DFT results

r2SCAN run on Rb₂Li₃AlO₄ (space group Ibam) finished: Pugh's ratio B/G = 1.79, longitudinal acoustic velocity = 5.13 km s⁻¹, transverse elastic wave velocity v_t = 2.90 km s⁻¹, Debye velocity = 3.22 km s⁻¹, Debye temperature T_D = 406 K, minimal lattice thermal conductivity (k_min) = 1.1 W/m-K
r2SCAN run on La₄Ce₃YN₈ (space group R3̄m) finished: theoretical electronic band gap = 0.00 eV
r2SCAN run on HfIr₄Zn₂Ga (space group P4/mmm) finished: average QTAIM charge of Hf = 1.85 e, average QTAIM charge of Ir = -0.95 e, average QTAIM charge of Zn = 0.57 e, average QTAIM charge of Ga = 0.83 e
HSE06 run on Bi2MgSnO6 (space group R3) finished: theoretical electronic band gap = 4.25 eV
r2SCAN run on Zr₂Ni₆Ge (space group P3̄m1) finished: shear modulus μ = 38.9 GPa, Young's modulus (Y) = 109 GPa, Poisson coefficient = 0.40, D_calc = 8.45 g/cm³, bulk modulus −V(∂P/∂V) = 186 GPa, universal elastic anisotropy index = 8.5
r2SCAN run on Ti₃Pd₂In₃ (space group P6̄2m) finished: heat of formation = -0.45 eV atom⁻¹
r2SCAN run on HfTaN (space group C2/m) finished: ε″ (interband, 0.5 eV) = 45, ε″ (interband, 0.75 eV) = 37, ε″ (interband, 1 eV) = 36, ε″ (interband, 1.25 eV) = 33, ε″ (interband, 1.5 eV) = 28, ε″ (interband, 2 eV) = 19
r2SCAN run on AcCO (space group C2/m) finished: theoretical lowest direct bandgap = 3.65 eV, theoretical E_g^SOC = 3.58 eV
r2SCAN+U run on Mo₂(PO₄)₃ (space group P1) finished: electron density-of-states effective mass = 2.4 m_e, 300 K effective density of conduction-band states N_C = 9.6e+19 cm^-3, ΔE to next CB (same spin) = 0.02 eV, energy separation to the opposite-spin conduction band minimum = 0.81 eV, m_h = 5.0 m_e, density of states effective mass of holes = 3.8 m_e
r2SCAN run on Y2Ni4Ga3Sn (space group P-4m2) finished: DOS at the Fermi level = 0.60 per eV per atom
r2SCAN+rVV10 run on K5CuTeS2 (space group P4/mmm) finished: electron effective mass = 0.44 m_e
r2SCAN+rVV10 run on Rb₄Pa₃PuSe₈ (space group R3̄m) finished: net magnetic moment μ = 0.00 Bohr magnetons per atom
r2SCAN run on Hf₁₀RuSb₅ (space group I422) finished: DOS at the Fermi level = 0.49 per eV per atom
r2SCAN run on CuAgIn₄ (space group I4/mcm) finished: shear modulus μ = 23.0 GPa, Young's modulus (Y) = 62.0 GPa, Poisson coefficient = 0.35, D_calc = 8.24 g/cm³, bulk modulus −V(∂P/∂V) = 67.0 GPa, universal elastic anisotropy index = 0.11
r2SCAN run on La₂CoAuC (space group P4/mmm) finished: number of electrons in occupied 5d states per La atom = 2.1, La 5d-band center vs. E_F (occupied states) = -2.48 eV, number of electrons in occupied 4f states per La atom = 0.2, La 4f-band center vs. E_F (occupied states) = -2.15 eV, number of electrons in occupied 3d states per Co atom = 7.7, Co 3d-band center vs. E_F (occupied states) = -2.22 eV
r2SCAN shifted to the HSE06 gap run on NaCu₂AmF₈ (space group I422) finished: n_o(589 nm) = 1.64, RI at 589 nm (along c) = 1.76
r2SCAN shifted to the HSE06 gap run on Ba₂NF (space group R3̄m) finished: n_o(589 nm) = 2.47, RI at 589 nm (along c) = 2.37
r2SCAN run on GdAu (space group Cmcm) finished: R(450 nm) = 51 %, R(550 nm) = 57 %, R(633 nm) = 61 %, R(650 nm) = 62 %
r2SCAN run on TbCo2Si2 (space group I4/mmm) finished: shear modulus μ = 109 GPa, Young's modulus (Y) = 265 GPa, Poisson coefficient = 0.22, D_calc = 7.64 g/cm³, bulk modulus −V(∂P/∂V) = 158 GPa, universal elastic anisotropy index = 0.22
r2SCAN run on Y2BiSbO8 (space group Cmmm) finished: energy above hull (E_hull) = 83 meV per atom, energy of cohesion = 5.32 eV atom⁻¹, D_calc = 6.37 g/cm³, energy of formation including the spin-orbit interaction = -2.296 eV atom⁻¹
HSE06 run on BaLa₃Mn₄O₁₂ (space group Pmm2) finished: size of the largest magnetic moment inside any manganese atomic sphere = 3.35 Bohr magnetons
r2SCAN run on SrCrN₃ (space group Cmcm) finished: ε″ (interband, 0.5 eV) = 8.8, ε″ (interband, 0.75 eV) = 8.0, ε″ (interband, 1 eV) = 11, ε″ (interband, 1.25 eV) = 28, ε″ (interband, 1.5 eV) = 19, ε″ (interband, 2 eV) = 14
r2SCAN+rVV10 run on GeVTe6 (space group C2/m) finished: average QTAIM charge of Ge = 0.26 e, average QTAIM charge of V = 1.15 e, average QTAIM charge of Te = -0.23 e
r2SCAN run on YMgZn₄ (space group P6/mmm) finished: 4d-projected local density of states at the Fermi level per eV per yttrium atom = 1.43, 3d-projected local density of states at the Fermi level per eV per zinc atom = 0.010